DFT results

β-Si3N4(0001) with surface densities of 6.0 nm⁻² for NH2 and 6.0 nm⁻² for NH, band of the bend of NH bonded to two Si (the lower in wavenumber of 2 such; one mode per cell) at the reacting site before the step N-HfCl(NH2)2* + NH3 → N-Hf(NH2)3* + HCl (earlier: HfCl4 binds at N-H and loses Cl as HCl, then NH3 replaces the grafted group's Cl with NH2, releasing HCl (twice)), 1.5 nm² cell / rev-vdW-DF2 (remark: not checked against measurements; less sure, as it couples to atoms that were held) / out-of-plane IR intensity per cell: 3.1 km/mol
bare Ir(111), band of the Ir-H stretch of IrH bonded to 9 Ir (2 modes per cell) at the reacting site after the step H2 → H* + H* (H2 dissociates at a bond to H), 1.0 nm² cell / r2SCAN+rVV10 (remark: not checked against measurements; the product may have lower forms) / out-of-plane IR intensity per cell: 0.5 km/mol
α-cristobalite SiO2(101) with a single-silanol density of 4.9 nm⁻², band of the torsion of OH bonded to Si (one mode per cell) at the reacting site before the step O-HfI3* + H2S → O-HfI2(SH)* + HI (earlier: HfI4 binds at O-H and loses I as HI), 1.6 nm² cell / GGA-PBEsol (remark: not checked against measurements) / out-of-plane IR intensity per cell: 0.3 km/mol
clean Ag(111), band of the umbrella of CH3 bonded to Si (3 modes per cell) at the reacting site after the step SiMe3(NMe2) → SiMe3* + NMe2*, 1.2 nm² cell / GGA-PBEsol (remark: not checked against measurements; the product may have lower forms) / out-of-plane IR intensity per cell: 2.0 km/mol